First-principles data

Within GGA-PBEsol, a neutral Sc vacancy (11-fold site) in Sc5Pd2As (Fmmm) (32-atom cell, from the pure elements) is found to have an energy of formation of 2.29 eV.

A neutral Yb vacancy (V(Yb)) in delafossite YbAgO₂ (28-atom simulation cell, with respect to the elemental phases) was studied in HSE (remark: doubtful: it includes the strain energy of another functional's geometry), where its energy of formation equals 10.93 eV.

A neutral C vacancy (V(C)) (site 2 of 5) in ordered Ta₀.₅Nb₀.₅C (P1̄, triclinic) (32-atom simulation cell, with respect to the elemental phases) was studied in PET-MAD-S 1.6 (machine-learned potential), where its energy of formation equals 0.41 eV.

Neutral interstitial Tl (Tlᵢ) in Li₂TlBiCl₆ (R3̄, rhombohedral) (30-atom simulation cell, with respect to the elemental phases) was studied in HSE, where its energy of formation equals 0.81 eV.

A neutral Ag vacancy (V(Ag)) (site 2 of 3) in Ag₅Al (Pmmn, orthorhombic) (in the aluminum-rich limit, using a cell of 24 atoms) was studied in HSE (remark: doubtful: it includes the strain energy of another functional's geometry), where its energy of formation equals 0.72 eV.

Within r2SCAN+D4, a neutral H vacancy (V(H)) in CsRbHOCl (Cm, monoclinic) (30-atom simulation cell, with respect to the elemental phases) is found to have an energy of formation of 2.75 eV.

A neutral S vacancy (V(S)) (site 5 of 5) in Zn₇S₅SeTe (R3m, rhombohedral) (42-atom simulation cell, with respect to the elemental phases) was studied in r²SCAN, where its energy of formation equals 4.11 eV.

Within r2SCAN+rVV10, neutral antisite B on the N sublattice (B(N)) in Y₂CoNiB₂N₂ (P4̄m2, tetragonal) (32-atom simulation cell, with respect to the elemental phases) is found to have an energy of formation of 3.86 eV.

Within rVV10, neutral Cu at an interstitial site (Cuᵢ) in Bi₃SbSTe₅ (Cm, monoclinic) (30-atom simulation cell, with respect to the elemental phases) is found to have an energy of formation of 1.07 eV.

Neutral antisite Sb on the Pt sublattice (Sb(Pt)) (site 2 of 5) in SrPt₅Sb (P1̄, triclinic) (42-atom simulation cell, with respect to the elemental phases) was studied in HSE (remark: doubtful: it includes the strain energy of another functional's geometry), where its energy of formation equals 0.67 eV.

Within GGA-PBEsol, a neutral Si vacancy (V(Si)) (site 4 of 5) in ordered PtNi₃Ge₁.₅Si₂.₅ (Pm, monoclinic) (32-atom simulation cell, with respect to the elemental phases) is found to have an energy of formation of 2.27 eV.

Within HSE, a neutral Se vacancy (V(Se)) in SrScAgSSe₂ (Cmcm, orthorhombic) (36-atom simulation cell, with respect to the elemental phases) (remark: doubtful: it includes the strain energy of another functional's geometry) is found to have an energy of formation of 2.80 eV.

Neutral antisite Al on the In sublattice (Al(In)) in InGaAl₄P₆ (P3m1, trigonal) (48-atom simulation cell, with respect to the elemental phases) was studied in DFT-LDA (remark: doubtful: it includes the strain energy of another functional's geometry), where its energy of formation equals -0.87 eV.

A neutral W vacancy (V(W)) in HfWRuC (P6̄m2, hexagonal) (32-atom simulation cell, with respect to the elemental phases) was studied in HSE (remark: doubtful: it includes the strain energy of another functional's geometry), where its energy of formation equals 3.97 eV.

Within r²SCAN, a neutral Ga vacancy (site 6 of 6) in Ga6AlAs4Sb3 (P1) (28-atom cell, from the pure elements) is found to have an energy of formation of 2.89 eV.

A neutral Gd vacancy (V(Gd)) in KGdS₂ (R3̄m, rhombohedral) (28-atom simulation cell, with respect to the elemental phases) was studied in MS0 (remark: doubtful: it includes the strain energy of another functional's geometry), where its energy of formation equals 10.09 eV.

Neutral antisite Au on the Sb sublattice (Au(Sb)) in SrAu₄Sb (F4̄3m, cubic) (24-atom simulation cell, with respect to the elemental phases) was studied in HSE (remark: doubtful: it includes the strain energy of another functional's geometry), where its energy of formation equals -0.26 eV.

Within r²SCAN, neutral antisite In on the Ga sublattice (In(Ga)) (site 2 of 5) in ordered In₀.₃₇₅Ga₀.₆₂₅Se₀.₇₅S₀.₂₅ (Pm, monoclinic) (32-atom simulation cell, with respect to the elemental phases) (remark: doubtful: it includes the strain energy of another functional's geometry) is found to have an energy of formation of 0.13 eV.

Within r2SCAN+D3(BJ)-ATM, a neutral S vacancy (V(S)) (site 2 of 3) in a sheet of ZnPS₃ (30-atom simulation cell, with respect to the elemental phases) is found to have an energy of formation of 1.61 eV.

Within r²SCAN, a neutral Sn vacancy (V(Sn)) in SnSi₆ (C2/m, monoclinic) (in the tin-rich limit, using a cell of 42 atoms) (remark: doubtful) is found to have an energy of formation of 2.37 eV.

A neutral Zn vacancy (site 2 of 3) in MgZn3S3Te (Pm) (32-atom cell, from the pure elements) was studied in r2SCAN+D4, where its energy of formation equals 3.39 eV.

Within r²SCAN, a neutral Lu vacancy (V(Lu)) in LuAl₃C₃ (P6₃/mmc, hexagonal) (56-atom simulation cell, with respect to the elemental phases) (remark: doubtful) is found to have an energy of formation of 6.60 eV.

A neutral Mg vacancy (next to 10 Mg and 2 Zn) in Mg14ZnSi (P-6m2) (32-atom cell, from the pure elements) was studied in PET-OMat-S (machine-learned potential), where its energy of formation equals 0.76 eV.

A neutral P-on-B antisite (site 3 of 3) in Ga2Al2B3P7 (Cm) (42-atom cell, from the pure elements) was studied in PET-OMat-S (machine-learned potential), where its energy of formation equals 0.93 eV.